DFT results

r2SCAN gives ZnGaAl2 [P4/mmm] an electrons per atom (filled shells, Zn 3d) of 9.9, a band centre from the Fermi level (filled shells, Zn 3d) of -7.97 eV, an electrons per atom (filled shells, Ga 4s) of 1.2, a band centre from the Fermi level (filled shells, Ga 4s) of -6.26 eV, an electrons per atom (filled shells, Ga 4p) of 2.4 and a band centre from the Fermi level (filled shells, Ga 4p) of -4.42 eV.
r2SCAN predicts that Fe5CaSi3 [#63] has a site moments (Ca) of -0.05 μB.
r2SCAN predicts that CuRh3Sr2 [#166] has a field gradient Vzz (Cu) of -5.66 ×10²¹ V/m², a field gradient's asymmetry (Cu) of 0.00, a quadrupole coupling size (Cu) of 30.1 MHz and a highest NQR line (Cu) of 15.0 MHz.
r2SCAN predicts that InPdTi6 [#200] has a mean Bader basin volume (Ti) of 13.8 Å³, a mean Bader basin volume (Pd) of 26.5 Å³ and a mean Bader basin volume (In) of 26.5 Å³.
r2SCAN+rVV10 predicts that Bi3Ca9N2 [#164] has a unscreened plasma energy of free electrons of 2.13 eV, a least unscreened plasma energy over polarisations of 1.94 eV, a lowest plasmon of 12.17 eV, a sunlight absorbed by an opaque piece of 68 %, a daylight through a 10 nm film of 70 % and a width of hyperbolic range of 0.00 eV.
r2SCAN gives Pt6Sr2Ge3 [#189] a reflectance (450 nm) of 49 %, a reflectance (550 nm) of 50 %, a reflectance (633 nm) of 50 % and a reflectance (650 nm) of 50 %.
r2SCAN gives RhPd2Ga8 [C2/m] (remark: metallic, and in good metals electrons carry most of the heat) a bulk over shear modulus of 3.24, a longitudinal sound speed of 4.18 km/s, a transverse sound speed of 1.96 km/s, a mean sound speed of 2.20 km/s, a Debye temperature of 259 K and a minimum lattice thermal conductivity of 0.70 W/(m K).
r2SCAN predicts that Zr2PdSb [P21/m] has a plasma frequency of 2.81 eV, a rms Fermi velocity of 3.13 ×10⁵ m/s, a resistivity times mean free path of 21.0 ×10⁻¹⁶ Ω m², a lowest plasma frequency of 2.18 eV, a highest plasma frequency of 3.52 eV and a resistivity times mean free path along best axis of 14.4 ×10⁻¹⁶ Ω m².
r2SCAN predicts that Ga3Ir2Y [#63] has a colour CIELAB (L*) of 77, a colour CIELAB (a*) of 0.00, a colour CIELAB (b*) of 11 and a colour CIELAB (C*) of 11.
r2SCAN gives Pd6MgAs [#123] a quadrupole coupling size (As) of 6.02 MHz and a highest NQR line (As) of 3.01 MHz.
r2SCAN predicts that CuCaGe3 [#10] has a volume of 19.2 Å³/atom.
r2SCAN predicts that Sn2S3O12 [#148] has a mean electron mass of 4.50 m_e.
r2SCAN predicts that W4Cr5 [I4/mmm] has a volume of 14.1 Å³/atom.
r2SCAN predicts that SrPtF5 [C2/c] has an electrons per atom (filled shells, Pt 5d) of 7.8, a band centre from the Fermi level (filled shells, Pt 5d) of -3.65 eV, an electrons per atom (filled shells, F 2p) of 5.6 and a band centre from the Fermi level (filled shells, F 2p) of -5.69 eV.
r2SCAN+rVV10 predicts that Ca3Pd4Bi8 [Pbam] has a mean Bader charge (Ca) of 1.39 e, a mean Bader charge (Pd) of -0.73 e and a mean Bader charge (Bi) of -0.16 e.
r2SCAN predicts that GaCu3Sc2 [#166] has a plasma frequency of 4.49 eV, a rms Fermi velocity of 4.57 ×10⁵ m/s, a resistivity times mean free path of 11.5 ×10⁻¹⁶ Ω m², a lowest plasma frequency of 4.31 eV, a highest plasma frequency of 4.83 eV and a resistivity times mean free path along best axis of 10.5 ×10⁻¹⁶ Ω m².